Within vdW-DF, a Mg2ScZn(1 1 0) slab in P4mm (4.4 Å slab) is found to have an electronic density of states near the Fermi level (within about 0.2 eV) of 0.855 states/eV per atom. Pb_Ge⁰ (site 2 of 3) in γ-lead tetragermanate (28-site supercell) was studied in revM11, where its computed largest spacing between adjacent energy levels near the Fermi level equals 9.558 eV and its computed energy gap between occupied and unoccupied states equals 9.558 eV.